{"compound": "amorphous SiO2 surface bearing 4.1 OH groups per nm²", "system": "reaction O-H* + MoCl5 → O-MoCl4* + HCl at a full inhibitor layer of dichlorodimethylsilane (bound by SiMe2Cl2 + H* → SiC2H6Cl* + HCl; 2.8 per nm²), lateral cell area 1.45 nm², under 10 Pa of gas", "method": "transition-state theory on optB88-vdW//r²SCAN+rVV10", "remark": "not checked against measurements; one patch of a glass that a learned potential made; the slab has a lower form; with estimated vibrations", "Arrhenius Ea of the reaction from the adsorbed state at 400 °C [eV]": 1.20, "log10 of the forward rate constant from the adsorbed state (s⁻¹) at 400 °C": 1.8, "lg(k_rev/s⁻¹), T = 400 °C": 7.0, "log10 γ (γ = reaction probability per collision) at 400 °C": -10.7}
{"compound": "bare ruthenium(0001)", "system": "reaction RuO4 → RuO3* + O* at a full inhibitor layer of pivalic acid (bound by tBuCOOH → C5H9O2* + ½ H2; 3.8 per nm²), lateral cell area 1.57 nm², under 10 Pa of gas", "method": "transition-state theory on rev-vdW-DF2//r²SCAN+rVV10", "remark": "not checked against measurements; from a constrained structure, not a true saddle; its electronic state is in doubt; the inhibitors move aside, over an unknown barrier; with estimated vibrations", "Arrhenius Ea of the reaction from the adsorbed state at 250 °C [eV]": 0.08, "log10 of the forward rate constant from the adsorbed state (s⁻¹) at 250 °C": 12.4, "lg(k_rev/s⁻¹), T = 250 °C": 4.0, "log10 γ (γ = reaction probability per collision) at 250 °C": 0.0}
{"compound": "bare Mo(110)", "system": "reaction [S]* + Mo(CO)6 → [S]Mo(CO)5* + CO at a full inhibitor layer of benzenethiol (bound by PhSH → C6H5* + S* + ½ H2; 2.0 per nm²), 1.54 nm² cell, gas at 10 Pa", "method": "transition-state theory on r²SCAN+rVV10", "remark": "not checked against measurements; an unconfirmed saddle; with estimated vibrations", "Arrhenius Ea of the reaction from the adsorbed state at 250 °C [eV]": 0.30, "log₁₀ of the Arrhenius prefactor for the surface reaction starting from the adsorbed state, in s⁻¹, at 250 °C": 9.0, "log10 of the forward rate constant from the adsorbed state (s⁻¹) at 250 °C": 6.1, "lg(k_rev/s⁻¹), T = 250 °C": 0.4, "log10 γ (γ = reaction probability per collision) at 250 °C": -6.5}
{"compound": "bare copper(111)", "system": "reaction Hf(OiPr)4 → C12H27HfO4* + H* (by C-H scission; Hf(OiPr)4 = tetraisopropoxohafnium) at a full inhibitor layer of butanethiol (bound by BuSH → C4H9S* + ½ H2; 6.1 per nm²), less one molecule per cell,, lateral cell area 1.48 nm², under 10 Pa of gas", "method": "transition-state theory on r²SCAN+rVV10", "remark": "not checked against measurements; an unconfirmed saddle; with estimated vibrations", "Arrhenius Ea of the reaction from the adsorbed state at 250 °C [eV]": 1.93, "log₁₀ of the Arrhenius prefactor for the surface reaction starting from the adsorbed state, in s⁻¹, at 250 °C": 11.9, "log10 of the forward rate constant from the adsorbed state (s⁻¹) at 250 °C": -6.7, "log10 γ (γ = reaction probability per collision) at 250 °C": -18.9}
{"compound": "a-Al2O3 (7.2 OH/nm²) after the reaction O-H* + Ru(tmm)(CO)3 → O-Ru(CO)3(tmm·H)*", "system": "reaction Ru(CO)3(tmm·H)* + H2 → Ru(CO)2(tmm·H)(H2)* + CO, lateral cell area 1.11 nm², under 10 Pa of gas", "method": "transition-state theory on rev-vdW-DF2//r²SCAN+rVV10", "remark": "not checked against measurements; a higher saddle may lie on the way; a lower path may exist; one patch of a glass that a learned potential made; the ligand could probably leave far faster unaided; the precursor's own reaction is doubtful; the saddle covers only part of the step; the saddle may be that of another motion; the slab has a lower form; with estimated vibrations", "Arrhenius Ea of the reaction from the adsorbed state at 250 °C [eV]": 1.43, "log10 of the forward rate constant from the adsorbed state (s⁻¹) at 250 °C": 0.6, "lg(k_rev/s⁻¹), T = 250 °C": 10.6, "log10 γ (γ = reaction probability per collision) at 250 °C": -12.2}
{"compound": "Si0.5Ge0.5(100)-(2×1), with one H on each dimer atom", "system": "reaction Ge-H* + Ru(tmm)(CO)3 → Ge-Ru(CO)3(tmm·H)* (Ru(tmm)(CO)3 = tricarbonyl(trimethylenemethane)ruthenium), 1.22 nm² cell, gas at 10 Pa", "method": "transition-state theory on optB88-vdW//r²SCAN+rVV10", "remark": "r2SCAN+rVV10 missed its lab check on sticking probabilities; from a constrained structure, not a true saddle; one random arrangement of the alloy; with estimated vibrations", "Arrhenius Ea of the reaction from the adsorbed state at 250 °C [eV]": 1.40, "log10 of the forward rate constant from the adsorbed state (s⁻¹) at 250 °C": -1.3, "lg(k_rev/s⁻¹), T = 250 °C": -5.7, "log10 γ (γ = reaction probability per collision) at 250 °C": -13.8}
{"compound": "aminated monoclinic HfO2(001) with 3.8 × 10¹⁴ cm⁻² bridging NH2 and 3.8 × 10¹⁴ cm⁻² bridging OH", "system": "reaction N-H* + SiMe3(NMe2) → N-SiMe3* + HNMe2 (SiMe3(NMe2) = (dimethylamino)trimethylsilane), lateral cell area 1.06 nm², under 10 Pa of gas", "method": "transition-state theory on ωB97M-V//r²SCAN+rVV10", "remark": "r2SCAN+rVV10 missed its lab check on sticking probabilities; a lower path may exist; the slab has a lower form", "Arrhenius Ea of the reaction from the adsorbed state at 250 °C [eV]": 1.59, "log10 of the forward rate constant from the adsorbed state (s⁻¹) at 250 °C": -4.4, "lg(k_rev/s⁻¹), T = 250 °C": -4.9, "log10 γ (γ = reaction probability per collision) at 250 °C": -15.4}
{"compound": "bare tungsten(110)", "system": "reaction Mo(C6H6)2 → C12H11Mo* + H* (by C-H scission) at a full inhibitor layer of aniline (bound by aniline → C6H6N* + ½ H2; 2.0 per nm²), lateral cell area 1.48 nm², under 10 Pa of gas", "method": "transition-state theory on optB88-vdW//r²SCAN+rVV10", "remark": "not checked against measurements; a spectator ligand has slipped on or left its metal; an unconfirmed saddle; other bonds change too; with estimated vibrations", "Arrhenius Ea of the reaction from the adsorbed state at 250 °C [eV]": 1.23, "log10 of the forward rate constant from the adsorbed state (s⁻¹) at 250 °C": 0.1, "lg(k_rev/s⁻¹), T = 250 °C": 10.6}
{"compound": "amorphous Si3N4 film surface with NH2 and NH site densities of 4.3 and 4.3 nm⁻², respectively", "system": "reaction N-H* + MoCp2H2 → N-MoH2(C5H5)* + CpH (MoCp2H2 = bis(cyclopentadienyl)dihydridomolybdenum), lateral cell area 1.16 nm², under 10 Pa of gas", "method": "transition-state theory on HSE06-D3(BJ)//r²SCAN+rVV10", "remark": "r2SCAN+rVV10 missed its lab check on sticking probabilities; its edge-sharing tetrahedra may be unusually reactive; one patch of a glass that a learned potential made; the slab has a lower form", "Arrhenius Ea of the reaction from the adsorbed state at 250 °C [eV]": 2.27, "log10 of the forward rate constant from the adsorbed state (s⁻¹) at 250 °C": -10.2, "lg(k_rev/s⁻¹), T = 250 °C": 5.6, "log10 γ (γ = reaction probability per collision) at 250 °C": -19.0}
{"compound": "bare TiN(100)", "system": "reaction MoCl5 → MoCl4* + Cl* at a full inhibitor layer of benzotriazole (bound by benzotriazole → C6H4N3* + ½ H2; 5.0 per nm²), 1.78 nm² cell, gas at 10 Pa", "method": "transition-state theory on optB88-vdW//r²SCAN+rVV10", "remark": "not checked against measurements; from a constrained structure, not a true saddle; its electronic state is in doubt; the adsorbed precursor is ionized, so this holds only at about one per cell; with estimated vibrations", "Arrhenius Ea of the reaction from the adsorbed state at 400 °C [eV]": 4.87, "log10 of the forward rate constant from the adsorbed state (s⁻¹) at 400 °C": -25.7}
{"compound": "Cu2O(100) with 5.6 bridging OH per 100 Å² (model for the native oxide on copper)", "system": "reaction C2H3O2* + H2O → AcOH + OH* at a full inhibitor layer of acetic acid (bound by AcOH + OH* → C2H3O2* + H2O; 5.6 per nm²), lateral cell area 1.43 nm², under 10 Pa of gas", "method": "transition-state theory on HSE06-D3(BJ)//r²SCAN+rVV10", "remark": "r2SCAN+rVV10 missed its lab check on layers' densities and losses; the reference surface relaxed to a lower form; the top comes before the co-reactant splits", "Arrhenius Ea of the reaction from the adsorbed state at 250 °C [eV]": 0.69, "log10 of the forward rate constant from the adsorbed state (s⁻¹) at 250 °C": 5.7, "lg(k_rev/s⁻¹), T = 250 °C": 2.8, "log10 γ (γ = reaction probability per collision) at 250 °C": -9.3}
{"compound": "W native oxide, modeled as a-WO3 with 4.1 OH/nm²", "system": "reaction OH* + Hacac → acac* + H2O (Hacac = acetylacetone (enol)), lateral cell area 1.46 nm², under 10 Pa of gas", "method": "transition-state theory on r²SCAN+rVV10", "remark": "this method missed its lab check on sticking probabilities; one patch of a glass that a learned potential made; with estimated vibrations", "Arrhenius Ea of the reaction from the adsorbed state at 250 °C [eV]": 1.36, "log₁₀ of the Arrhenius prefactor for the surface reaction starting from the adsorbed state, in s⁻¹, at 250 °C": 13.0, "log10 of the forward rate constant from the adsorbed state (s⁻¹) at 250 °C": -0.1, "log10 γ (γ = reaction probability per collision) at 250 °C": -9.7}